DFT results

Q: What does r2SCAN meta-GGA give for MoO₆Rb₂Se [Pnma]?
A: The bulk modulus B0 is 26 GPa.

Task: estimate the r2SCAN+rVV10 result for C4H14Cl2NO8Sm [P21].
Answer: bulk modulus B0 24 GPa

Q: What does r2SCAN meta-GGA give for Al₄MnNi₅ [P4/mmm]?
A: The bulk modulus B0 is 171 GPa.

Task: estimate the r2SCAN meta-GGA result for Ba2CaIn2O6 [I4/mmm].
Answer: bulk modulus B0 108 GPa

Q: What does r2SCAN meta-GGA give for MgNSc₃ [Pm]?
A: The bulk modulus B0 is 75 GPa.

Task: estimate the r2SCAN+rVV10 result for AsGdTe [Pnma].
Answer: bulk modulus B0 70 GPa

Q: What does r2SCAN meta-GGA give for La₂MgZn₁₆ [R3m]?
A: The bulk modulus B0 is 84 GPa.

Q: What does r2SCAN meta-GGA give for AsBeNaO₄ [I4̄]?
A: The bulk modulus B0 is 66 GPa.